Computed values

Formula  System  Functional  Remark  Result
reaction Al(Cp)* → Al* + (Cp)* on Al/Co-terminated CoAl(110)  -  harmonic transition-state theory on rev-vdW-DF2  this method missed its lab check on barriers  log10 of the forward rate constant in s⁻¹ (200 °C) 2.4; log10 of the forward rate constant in s⁻¹ (300 °C) 4.1; log10 of the forward rate constant in s⁻¹ (400 °C) 5.3; log10 of the backward rate constant in s⁻¹ (300 °C, per site at unit coverages) 8.1; log10 of the reaction probability per collision from the gas (300 °C) 0.0
aqueous-phase [SbCl(OH)<sub>2</sub>]  S = 0 state in trigonal-pyramidal geometry  B3LYP-D4/C-PCM with no outer waters  -  highest harmonic wavenumber 3747 cm-1